Simulation summary

At the r²SCAN level, neutral antisite Sb on the Bi sublattice (site 1 of 2) in a sheet of Bi2InSbTe6 (supercell of 20 atoms) shows a computed widest gap in the density of states around EF of 0.458 eV and a computed E_gap (HOMO-LUMO) of 0.458 eV.
According to HSE06@PBE, ordered MoS0.5Se1.5 (#156) has a computed widest gap in the density of states around EF of 1.240 eV and a computed E_gap (HOMO-LUMO) of 1.240 eV.